DFT results

Q: What does DFT-r2SCAN give for the (131) surface of YCuSi2 in Cmcm?
A: The surface energy σ is 1.0 J/m2.

Task: estimate the DFT-r2SCAN result for the (150) surface of Ti3MoRe2 in Cmmm.
Answer: WF 3.8 eV

Q: What does DFT-HSE06 give for monoclinic ErTiO3Cl in C2/m, #12 (remark: 4f levels left out)?
A: The theoretical band gap Eg is 4.9 eV.

Q: What does r2SCAN+rVV10 give for orthorhombic Li9Mg3Zn2 in Immm, #71?
A: The B0 is 24 GPa.